Crystal	System	Method	Remark	Result
α-cristobalite SiO2(101) with 4.9 single silanols per nm²	reaction O-WF5* + H2S → O-WF4(SH)* + HF (co-reactant's ligand exchange; following O-H* + WF6 → O-WF5* + HF; the grafted W is bonded to one O of the surface), 1.63 nm² cell	r2SCAN+rVV10	this method missed its lab check on barriers; a higher saddle may lie on the way	forward barrier from the adsorbed state 0.95 eV; ΔE‡ relative to separated reactants 0.53 eV; back-reaction barrier from the surface-bound products 0.39 eV; overall barrier for reaction and desorption, taken as the largest uphill energy difference from any earlier to any later state 1.09 eV
Al-N bond breaking by HCl(aq) in AlN modeled as an AlCl2(H2O)-NH2 cluster	pathway with the new ligand coordinating to the metal first, 3 additional explicit waters, preformed etchant complex at 1 mol/L	DLPNO-CCSD(T)/CBS//B3LYP-D4 plus ωB97M-V/SMD solvation	this method missed its lab check; the metal has fewer neighbors than in many solids, so may react far more easily than its film; the metal may hold too few waters; ωB97M-V's barriers on metals are below measured ones	effective activation Gibbs energy at 25 °C (maximum rise above the lowest preceding minimum, reactants included) 83.6 kJ/mol; base-10 logarithm of the per-bond Eyring rate in s⁻¹ at 25 °C and a pre-associated etchant concentration of 1 mol L⁻¹ -1.9
β-Si$_3$N$_4$(0001) terminated with 6.0 NH$_2$ and 6.0 NH groups per nm²	reaction N-SiH3* + N2H4 → N-SiH2(NHNH2)* + H2 (co-reactant's ligand exchange; following N-H* + SiH3(NiPr2) → N-SiH3* + HNiPr2; the grafted Si is bonded to one NH of the surface), 1.50 nm² surface cell	HSE06-D3(BJ)//r2SCAN+rVV10	r2SCAN+rVV10 missed its lab check on barriers; a higher saddle may lie on the way; the saddle covers only a later part of the step; the saddle covers only part of the step	back-reaction barrier from the surface-bound products 1.35 eV
Mo(110)-(2×1) with 0.5 ML of O in threefold hollow sites	C atom (bonded to 3 H and N; one of 2 alike) of intact adsorbed SiH3(NMe2), surface coverage 0.89 nm⁻²	r2SCAN on r2SCAN+rVV10 geometries	at best metastable, as a reacted form is lower	ground-state partial charge on C from Bader analysis 0.37 e
reaction Ni(CH2CHCH2)(Cp)* → Ni(Cp)* + CH2CHCH2* on Si-terminated NiSi2(111) precovered with 15.6 Ni per nm²	1.15 nm² surface supercell	optB88-vdW//rev-vdW-DF2	the same calculation in rev-vdW-DF2 missed its lab check on clean surfaces' barriers; DFT didn't follow the whole path; it binds differently on the clean surface	transition-state energy relative to that on the clean surface, both referenced to the gas phase -0.10 eV
Si on C's site near the interface of nitrided SiO2 on the polar faces of 4H-SiC	3.1 Å into the 4H-SiC from interface 2, the C face, (000-1), of 4H-SiC against nitrided SiO2, at a site bonded to 4 Si	r2SCAN	one site in one model; one charge is only metastable; includes a wider rearrangement of the stack; not converged with the cell's size; the same calculation in HSE06 missed its lab check	(+4/+3) charge transition level above the VBM of 4H-SiC -0.05 eV; (+4/+1) charge transition level above the VBM of 4H-SiC -0.09 eV
isolated Br atom on free-standing pristine single-layer 1H-WSe$_2$	-	r2SCAN+rVV10	bonds of the sheet break open; new bonds form within the sheet; the atom probably desorbs more easily than it passes	ΔZPE (transition state minus adsorbed state) for passage through the sheet 0.01 eV
the aqueous cleavage of the Si-O bond of Si(OH)3-OC(O)CH3 (a cluster model of deposited SiO2) by water (helped by H3PO4)	3 further explicit waters, etchant at 1 mol/L, associative path	ωB97M-V/C-PCM//B3LYP-D4	this method missed its lab check; the change with temperature is unreliable	log10(k$_{Eyring}$/s⁻¹) per bond at 80 °C with 1 mol/L etchant 3.4; log10(k$_{Eyring}$/s⁻¹) per bond at 160 °C with 1 mol/L etchant 3.0